First-principles data

| Formula | Space group | Functional | Result |
|---|---|---|---|
| Cd3BeS2Te2 | R3m | DFT (PBEsol) | Hill shear modulus 18.14 GPa; Young's modulus E in the Hill approximation 48.88 GPa; c$_{11}$ 79.23 GPa; c$_{12}$ 38.01 GPa; c$_{13}$ 36.81 GPa; c$_{33}$ 100.7 GPa |
| HgAlAsSe | R3m, #160 | SevenNet-0+D3(BJ) (machine-learned potential) | Hill shear modulus 18.27 GPa; Young's modulus E in the Hill approximation 49.58 GPa; c$_{11}$ 79.52 GPa; c$_{12}$ 41.27 GPa; c$_{13}$ 43.59 GPa; c$_{33}$ 109.0 GPa |
| Al3GaTe4 | Pm-3m | PET-MAD-S 1.6 (machine-learned potential) | Hill shear modulus 35.98 GPa; Young's modulus E in the Hill approximation 90.02 GPa; highest Γ-point phonon frequency of the simulation cell 177.3 1/cm; formation energy referenced to the Fm-3m phases of GaTe and AlTe -6.035 meV per atom; Poisson's ratio (Hill) 0.251; longitudinal sound speed in the polycrystalline material 4.409 km s⁻¹ |
| Ba2ZrTiS6 | Fm-3m | DFT (PBEsol) | Hill shear modulus 40.33 GPa; Young's modulus E in the Hill approximation 103.5 GPa; c$_{11}$ 147.8 GPa; c$_{12}$ 45.81 GPa; c$_{44}$ 34.45 GPa; Poisson's ratio (Hill) 0.284 |
| TiPtSi | P6$_3$mc, #186 | PET-OMAD-S (machine-learned potential) | Hill shear modulus 63.52 GPa; Young's modulus E in the Hill approximation 169.2 GPa; E − E(Pnma) 105.3 meV per atom; Poisson's ratio (Hill) 0.332; longitudinal sound speed in the polycrystalline material 5.038 km s⁻¹; isotropic aggregate V$_S$ 2.525 km s⁻¹ |
| Ba$_2$SrSnO | P4/mmm, #123 | SevenNet-0 (machine-learned potential) | Hill shear modulus 18.24 GPa; Young's modulus E in the Hill approximation 47.59 GPa; highest Γ-point phonon frequency of the simulation cell 231.2 1/cm; Poisson's ratio (Hill) 0.305; longitudinal sound speed in the polycrystalline material 3.535 km s⁻¹; isotropic aggregate V$_S$ 1.874 km s⁻¹ |
| Ca$_2$AuAg | P4/mmm, #123 | PET-OMAD-S (machine-learned potential) | Hill shear modulus 22.01 GPa; Young's modulus E in the Hill approximation 57.33 GPa; c$_{11}$ 80.29 GPa; c$_{12}$ 26.88 GPa; c$_{13}$ 37.43 GPa; c$_{33}$ 70.79 GPa |
| BeZnGe$_2$P$_2$As$_2$ | P1, #1 | PET-OMAD-S+D3(BJ) (machine-learned potential) | Hill shear modulus 47.12 GPa; Young's modulus E in the Hill approximation 118.4 GPa; highest Γ-point phonon frequency of the simulation cell 600.4 1/cm; formation energy referenced to the Cc phases of BeGePAs and ZnGePAs 6.364 meV per atom; Poisson's ratio (Hill) 0.257; longitudinal sound speed in the polycrystalline material 5.530 km s⁻¹ |